rev-vdW-DF2//r²SCAN+rVV10 run on Si₀.₇₅Ge₀.₂₅(001) 2×1 surface with spectator H adatoms away from the reaction site, its in-plane lattice fixed to that of Si (−1.0% strain), reaction B2H6(g) → BH3* + BH3(g) (dissociative adsorption) at the two atoms of one dimer (bare Ge and bare Ge), surface supercell of 2.36 nm² (remark: r2SCAN+rVV10 missed its lab check on barriers; one random arrangement of the alloy; the products lie above the transition state; the saddle covers only part of the step) finished: transition-state energy relative to the adsorbed state = 0.49 eV, transition-state energy relative to the separated reactants = 0.21 eV, effective energy barrier including the desorption step (largest climb from any state to any later state) = 0.98 eV
r²SCAN+rVV10 run on initially bare monoclinic HfO2(-111), after adsorbing 6.9 HF per nm², 1.31 nm² cell (remark: a rebuilt layer, which a real surface needn't reach) finished: mean net atomic charge (Bader) of added H with 1 O neighbours = 0.64 e, d_H-O (avg.), added H bound to 1 O = 0.976 Å
HSE06 on r²SCAN+rVV10 geometries run on perovskite (CaTiO₃)_8 containing 1 Ti-site Al and 1 O-site F, most stable of the configurations tested, unstressed, P1 space group (remark: not checked against measurements) finished: calculated VBM–CBM gap = 3.85 eV
r²SCAN with spin–orbit coupling + Boltzmann transport with a constant mean free path run on TlBi₂ [#191], r2SCAN-relaxed structure (remark: the same calculation in r2SCAN missed its lab check; without dispersion, so weakly bound layers or chains may lie too far apart; the lattice has imaginary phonons at 295 K in one or more functionals; a component's sign depends on the scattering that is assumed) finished: ordinary Hall effect (OHE) coefficient in a weak a-axis magnetic field at 295 K (negative for electrons) = -0.250 ×10⁻¹⁰ m³/C, ordinary Hall coefficient R0 in the low-field limit (T = 295 K, H ∥ c, negative for electrons) = -4.59 ×10⁻¹⁰ m³/C, directionally averaged low-field Hall coefficient R0 at T = 295 K = -1.70 ×10⁻¹⁰ m³/C
ωB97M-V/C-PCM//B3LYP-D4 run on SiF₃–OSiH₃ + H2O (aqueous Si–O cleavage assisted by NH₃, SiO₂ cluster model), associative attack at 1 molar etchant, with 3 more water molecules included explicitly (remark: this method missed its lab check; in ωB97M-V/SMD it lies below a neighboring minimum, so is no barrier from that side) finished: relative Gibbs energy of TS2 (2 H transfers, 25 °C, separated reactants = 0) = 11.0 kJ/mol, free-energy difference at 25 °C (fifth transition state, with Si–O cleavage, minus separated reactants) = 8.9 kJ/mol
ωB97M-V//ωB97X-D3(BJ) run on gaseous TiCpCl2 finished: multiplicity of the most stable spin state = 2
HSE06 run on aluminium nitride, Ge_N, energetically preferred configuration in each charge state (remark: not checked against measurements) finished: defect relaxation volume for q = 0 = 18.5 Å3, slope of the defect formation energy versus biaxial strain in the (001) plane (tensile positive) for charge state 0 = -334 meV/%, strain sensitivity of the defect formation energy under [100] uniaxial tensile stress, signed minimum over orientations (q = 0) = -159 meV/%, strain derivative of the defect formation energy for uniaxial stress along [100] (tensile strain positive), charge state 0, maximum over defect orientations = -98 meV/%
B2GP-PLYP-D3(BJ)//ωB97X-D3(BJ) run on GeF₃⁻ + OH channel of dissociative attachment to GeF₃(OH) in the gas phase (remark: not checked against measurements) finished: thermodynamic energy threshold E_thr at 0 K = 0.69 eV
optB88-vdW//r²SCAN+rVV10 run on a-Al₂O₃ (7.2 OH/nm²), bis(ethylbenzene)molybdenum adsorbed on a full inhibitor layer of ethanol (bound by EtOH + OH* → C2H5O* + H2O; 5.4 per nm²), less one molecule per cell,, supercell area of 1.11 nm² (remark: not checked against measurements; crowded by its periodic images; one patch of a glass that a learned potential made; the slab has a lower form) finished: energy change on adsorption of the intact molecule (negative if bound) = -1.28 eV
r²SCAN + Boltzmann transport with a constant mean free path run on NiAs-type NbS [P63/mmc], r2SCAN structure (remark: not checked against measurements; the lattice has imaginary phonons at 295 K in one or more functionals) finished: [ρ(B) − ρ(0)]/ρ(0) (orbital, B ⊥ J, mean of three axes, Bλ = 100 T nm) = 1.3 %, [ρ(B) − ρ(0)]/ρ(0) (orbital, B ⊥ J, mean of three axes, Bλ = 1000 T nm) = 30 %, longitudinal orbital MR ratio [ρ(B) − ρ(0)]/ρ(0) at Bℓ = 100 T nm, three-axis mean = 0.50 %, longitudinal orbital MR ratio [ρ(B) − ρ(0)]/ρ(0) at Bℓ = 1000 T nm, three-axis mean = 13 %
ωB97M-V//ωB97X-D3(BJ) run on gas-phase dipolar dissociation e⁻ + Si₅H₁₂ → Si(SiH₃)₃⁻ + SiH₃⁺ + e⁻ (remark: not checked against measurements) finished: thermodynamic energy threshold E_thr at 0 K = 8.59 eV
CCSD(T)//ωB97X-D3(BJ) run on electron-impact ion-pair formation from gas-phase SnH(NH₂)₃ giving Sn(NH₂)₃⁺ and H⁻ (remark: not checked against measurements; a structure keeps a stray imaginary mode) finished: thermodynamic energy threshold E_thr at 0 K = 8.90 eV